Computed values

monolayer of NbOCl₂ isostructural with NbOI₂, at -2% biaxial strain, relaxed from a polar start by DFT (PBEsol) (remark: the same calculation in r2SCAN+rVV10 missed its lab check; it has no polar well) -> metal off-centering along the M–O chain direction 0.001 angstrom
an NbOI2-type monolayer of HfOI2, relaxed from a polar start by r2SCAN meta-GGA (remark: the same calculation in r2SCAN+rVV10 missed its lab check; it has no polar well) -> metal off-centering along the M–O chain direction 0.000 angstrom